First-principles data

Sc5Co2Au (space group Fmmm), Ni_{Au}, 1 in 4 / optPBE-vdW / density of states within about 0.4 eV of the Fermi energy: 1.071 states/eV per atom
Mg2ZrRh (space group F-43m) / SCAN / density of states within about 0.4 eV of the Fermi energy: 0.842 states/eV per atom
Ni2CuAl (space group R-3m), Si_{Al}, 25% Si / DFT (r2SCAN) / density of states within about 0.4 eV of the Fermi energy: 0.788 states/eV per atom / largest on-site spin moment: 0.656 μ_B
LaYAgZn (space group P4mm), Zr_{Y}, 1 in 8 / HSE03 / density of states within about 0.4 eV of the Fermi energy: 0.800 states/eV per atom
MnFePtNi5 (space group Pmmm), Re_{Mn}, 1 in 4 / DFT (PBEsol) / density of states within about 0.4 eV of the Fermi energy: 0.924 states/eV per atom / electron spin polarization in an energy window around EF: -19.10 % / total magnetization of the cell: 33.83 μ_B / largest on-site spin moment: 3.398 μ_B
LaPt2Zn4 (space group P42/mnm) / DFT (PBEsol) / density of states within about 0.4 eV of the Fermi energy: 0.389 states/eV per atom
ZrS (zirconium monosulfide) (space group P4/nmm), Pd_{Zr}, 1 in 16 / HSE03 (remark: doubtful: the cells may differ in a second way, such as a distortion that only some of them made, so their differences needn't come from the stated change) / density of states within about 0.4 eV of the Fermi energy: 0.422 states/eV per atom
YPb3 (space group Pm-3m) / OFR2 / density of states within about 0.4 eV of the Fermi energy: 0.539 states/eV per atom
MgB (space group R-3m) / v2-sregTM / density of states within about 0.4 eV of the Fermi energy: 0.223 states/eV per atom
hcp Al (space group P63/mmc), As substituting for Al, 1 in 36 / DFT (r2SCAN) / density of states within about 0.4 eV of the Fermi energy: 0.391 states/eV per atom
TiV2Mn (space group Immm) / DFT (r2SCAN) / density of states within about 0.4 eV of the Fermi energy: 0.977 states/eV per atom / shear modulus (VRH average): 46.87 GPa / Young's modulus E in the Hill approximation: 130.0 GPa / ν (Hill average): 0.387 / longitudinal sound velocity vl (polycrystalline): 6.273 km s⁻¹ / polycrystalline transverse sound velocity: 2.696 km s⁻¹
ZrCuGa (space group F-43m) / DFT (r2SCAN) / density of states within about 0.4 eV of the Fermi energy: 0.193 states/eV per atom
Mg3La3Ir2Au (space group P31m) / DFT (PBEsol) / density of states within about 0.4 eV of the Fermi energy: 0.657 states/eV per atom
TaNbMo6 (space group P4/mmm), W_{Nb}, 1 in 4 / vdW-DF-cx / density of states within about 0.4 eV of the Fermi energy: 0.509 states/eV per atom
ScCoCuSn (space group F-43m), Au_{Cu}, 1 in 8 / DFT (PBEsol) / density of states within about 0.4 eV of the Fermi energy: 0.706 states/eV per atom
CeNiSi4 (space group Cmcm) / DFT (LDA) (remark: doubtful: the average over energy may be far from the value at the Fermi level itself, and can even change the other way) / density of states within about 0.4 eV of the Fermi energy: 0.780 states/eV per atom